Computed values

With DFT-r2SCAN, we obtain for La3Al8C8 (P-3m1) a shear modulus of elasticity of 96 GPa and a Young's modulus E of 232 GPa. Calculations on SrCu9In2 (P4/mbm) with DFT-r2SCAN yield a shear modulus of elasticity of 42 GPa and a Young's modulus E of 111 GPa. With DFT-r2SCAN, we obtain for Na22Sb7S31(100) surface (P2) an E_surf of 0.22 J/m2. Calculations on GaAlTe2 (R3m) with HSE06+D3 yield a net magnetic moment μ of 0.00 μ_B/atom. Calculations on MgSb2 (Immm) with r2SCAN+rVV10 yield an incompressibility of 57 GPa. With r2SCAN+rVV10, we obtain for LaBi4Ni2O4 (I4/mmm) a heat of formation of -1.27 eV/atom. With DFT-HSE06, we obtain for CdIn3GeN5 (P21) a calculated band-gap energy of 1.19 eV. Calculations on TmTcN2 (Pnma) with DFT-r2SCAN (remark: 4f moments left out) yield a net magnetic moment μ of 0.00 μ_B/atom.